DFT results

crystal  space group  case  method  remark  result
NiPd2Sn  Pmmn, no. 59  in the Ag2NiSn lattice  DFT-PBE  doubtful  density of states within about 0.2 eV of the Fermi energy 0.666 states/eV per atom
Al4Mn  R-3m  at 4.5 GPa  DFT (LDA)  -  density of states within about 0.2 eV of the Fermi energy 0.578 states/eV per atom; spin polarisation near the Fermi level -7.32 %; maximum local spin moment 1.502 μ_B